Computed values

Within HSE06 on r2SCAN geometries, an In atom (neighbours O at 2.14, 2.16, 2.20, 2.25 and 2.45 Å; H at 1.80 Å; nearest metal Ga at 3.10 Å; 1.8 Å from the defect) at an O vacancy holding one H (charge -1; as H on metal; the missing O was bonded to 2 In and 1 Zn; nearest metals In at 2.0 Å, In at 2.1 Å, Zn at 2.7 Å, Zn at 3.5 Å and In at 3.6 Å) in amorphous InGaZnO4 of low density (5.53 g/cm³) (remark: such values missed their lab check, which had only other elements; a learned potential made the glass; it may ionize in a larger cell; metals trap two of the electrons, and in HSE06 such forms are almost never as stable as charge +1) is found to have a quadrupole coupling C_Q of ¹¹⁵In of -246 MHz and a field-gradient asymmetry η of 0.57.